Simulation summary

With r2SCAN, against HSE06's band edges, we obtain for a H interstitial (H_i) in chalcopyrite CuGaTe2 a donor transition level below the conduction band minimum of 0.71 eV, an acceptor transition level relative to the valence band maximum of 0.61 eV, a depth of the deepest CTL from the closest band edge of 0.61 eV and a formation energy of H_i⁺ at the VBM of 1.44 eV.
With r2SCAN meta-GGA, we obtain for an Ag2ZnSiTe4(110) slab (space group I-4, No. 82) a specific surface energy of 0.4 J/m².
Calculations on Ag3Si4H4I3 (space group P-1) with HSE06 hybrid DFT yield a calculated Eg of 2.3 eV.
Calculations on Ta5Pt2 (space group I4/mmm, No. 139) with r2SCAN meta-GGA yield a net magnetic moment μ of 0.0 μB/atom.
Calculations on PdHf8Sb4Te8 (space group R-3m) with r2SCAN meta-GGA yield a rigidity modulus of 26 GPa and a Young's modulus of elasticity of 68 GPa.
Calculations on IrPtZn2 (space group P4/mmm, No. 123) with r2SCAN meta-GGA yield a formation enthalpy of -0.4 eV/atom.
With r2SCAN meta-GGA, we obtain for Li6Ca3MgP2N8 (space group Pm, No. 6) a formation enthalpy of -1.0 eV/atom.
With GGA-PBEsol, we obtain for Al5GeP4 (space group I-4, No. 82) a rigidity modulus of 16 GPa and a Young's modulus of elasticity of 45 GPa.
With r2SCAN meta-GGA, we obtain for Li2MgHfZrN4 (space group P21/m) a formation enthalpy of -1.5 eV/atom.
Calculations on InV6Se8 (space group P-3, No. 147) with r2SCAN meta-GGA yield a maximum local moment m_max of 2.01 μ_B, a saturation magnetisation μ_0M_s of 0.00 T and an energetic preference for ferromagnetism over the lowest-lying alternative ordering of -100 meV per magnetic atom.
With r2SCAN+rVV10, we obtain for a CdIn2S4(310) slab (space group Fd-3m, No. 227) a specific surface energy of 0.7 J/m².
With HSE06 hybrid DFT, we obtain for Tl2ThF6 (space group P-62m, No. 189) a calculated direct gap Eg^dir of 4.71 eV and a calculated electronic band gap Eg with SOC included of 4.55 eV.